First-principles data

* Ge vacancy near the interface of pseudomorphic Si on Si0.75Ge0.25(001), interface 1, 2.1 Å into Si$_{0.75}$Ge$_{0.25}$, 4×Si coordination: HSE06 hybrid DFT (remark: one site in one model; shallow levels aren't counted; a nearby site is lower; a lower state of another sort isn't counted) stable charge state q at E$_{F}$ = E$_{V}$ (Si$_{0.75}$Ge$_{0.25}$) 1 e, thermodynamically stable charge state at E$_{F}$ = E$_{CBM}$ in Si$_{0.75}$Ge$_{0.25}$ -2 e
* Pt on Si's site near the interface of SiO2 on Si0.75Ge0.25(001) strained to Si, z = 3.4 Å into Si$_{0.75}$Ge$_{0.25}$, with z = 0 at interface 1: HISS (remark: one site in one model; shallow levels aren't counted) stable charge state q at E$_{F}$ = E$_{V}$ (Si$_{0.75}$Ge$_{0.25}$) 0.00 e, thermodynamically stable charge state at E$_{F}$ = E$_{CBM}$ in Si$_{0.75}$Ge$_{0.25}$ -1 e